Simulation summary

- YAgS₂ [C2/m]: DFT (PBEsol) (remark: without LO-TO splitting) highest optical phonon frequency at Γ 316 1/cm
- ZrI₄ [C2/c]: r2SCAN+D3(BJ) lattice parameter a 11.90 Å, cell parameter along the b axis 11.91 Å, unit-cell edge length c 13.03 Å